{"compound": "Ra(NO3)2", "space_group": "Pa-3", "method": "HSE06", "computed minimum direct energy gap [eV]": 5.66}